{"formula": "BaAgIn2Ga", "sg": "I4mm", "xc": "r2SCAN", "g(EF) [per eV per atom]": 0.37}
{"formula": "YCo6Zn6", "sg": "Immm", "xc": "r2SCAN", "calculated bandgap [eV]": 0.00}